{"compound": "orthorhombic ordered Cd0.25Mg0.75Se0.25Te0.75", "space_group": "Pmm2", "system": "Ga-on-Mg substitution (next to 1 Se and 3 Te), 1-in-12 replacement", "method": "r2SCAN0", "remark": "doubtful", "net spin magnetization integrated over the cell [μB]": 1}
{"compound": "rhombohedral cesium calcium hydride", "space_group": "R-3m", "system": "neutral Cs-site vacancy, -1% biaxial epitaxial strain on (111) (ordered-phase indexing), 45-atom simulation cell", "method": "PW91", "remark": "doubtful", "net spin magnetization integrated over the cell [μB]": 0.030, "largest local spin magnetic moment μ_spin [μB]": 0.001}
{"compound": "HfZrO4", "space_group": "P-4m2", "system": "Bi substituting for Zr, 1 in 4", "method": "DFT-PBE", "net spin magnetization integrated over the cell [μB]": 1, "largest local spin magnetic moment μ_spin [μB]": 0.164}
{"compound": "cubic cobalt antimony sulfide", "space_group": "P213", "system": "neutral S-on-Co antisite defect, 24 atoms/cell", "method": "LAK", "net spin magnetization integrated over the cell [μB]": 0.993, "largest local spin magnetic moment μ_spin [μB]": 0.328}
{"compound": "fluorite calcium fluoride", "system": "neutral F-site vacancy, 24 atoms/cell", "method": "DFT-PBEsol", "net spin magnetization integrated over the cell [μB]": 1, "largest local spin magnetic moment μ_spin [μB]": 0.092}
{"compound": "LiC", "space_group": "Immm", "system": "Al substituting for C, 1 in 16", "method": "DFT-PBE", "net spin magnetization integrated over the cell [μB]": 0.999, "largest local spin magnetic moment μ_spin [μB]": 0.052}
{"compound": "Bi3SbTe6", "system": "As-on-Te substitution (site 3 of 6) in a sheet, 1-in-12 replacement", "method": "DFT-PBE", "remark": "doubtful", "net spin magnetization integrated over the cell [μB]": 0.333, "largest local spin magnetic moment μ_spin [μB]": 0.047}
{"compound": "monoclinic ordered Si2.5Ge0.5N4", "space_group": "Cc", "system": "Ga-on-Si substitution (site 2 of 5), 1-in-10 replacement", "method": "DFT (LDA)", "remark": "doubtful", "net spin magnetization integrated over the cell [μB]": 0.500, "largest local spin magnetic moment μ_spin [μB]": 0.230}
{"compound": "orthorhombic KLaO6Ti2", "space_group": "Pmm2", "system": "N-on-O substitution (site 4 of 4), 1-in-24 replacement", "method": "DFT-PBE", "net spin magnetization integrated over the cell [μB]": 1, "largest local spin magnetic moment μ_spin [μB]": 0.782}
{"compound": "monoclinic AlAs5Ga5P", "space_group": "Pm", "system": "neutral As-site vacancy (site 5 of 5), 24 atoms/cell", "method": "PBE+D3(BJ)", "remark": "doubtful", "net spin magnetization integrated over the cell [μB]": 0.130, "largest local spin magnetic moment μ_spin [μB]": 0.014}
{"compound": "MgAl2H8", "system": "neutral Al vacancy in a sheet, 44-atom cell", "method": "DFT (r2SCAN)", "net spin magnetization integrated over the cell [μB]": 3, "largest local spin magnetic moment μ_spin [μB]": 0.685}
{"compound": "Hf3ZrSe6Te2", "space_group": "Pm", "system": "neutral Se vacancy (site 5 of 6), 24-atom cell", "method": "PBE+D3(BJ)", "remark": "doubtful: the moment doesn't fit the electron count, so bands are partly filled on this k-mesh", "net spin magnetization integrated over the cell [μB]": 1.046, "largest local spin magnetic moment μ_spin [μB]": 0.163}